DFT results

Boltzmann equation in r²SCAN+rVV10 gives Ga<sub>4</sub>GeSb<sub>2</sub>Se (I-42m) a share of the lattice thermal conductivity that is tunnelling between modes at 300 K by the Boltzmann equation in r2SCAN of 1.15 %, a ratio of the best direction's lattice thermal conductivity to the worst's at 300 K by the Boltzmann equation in r2SCAN of 1.09, a lattice thermal conductivity in its worst direction at 300 K by the Boltzmann equation in r2SCAN of 9.32 W/(m K), a mean width of the phonons, as a share of their frequency, at 300 K by the Boltzmann equation in r2SCAN of 0.86 % and a mean lattice thermal conductivity in r2SCAN with dispersion forces at 300 K of 9.9 W/(m K). r²SCANh gives NaCuSe2 (P21/c) a formation energy of -0.60 eV per atom.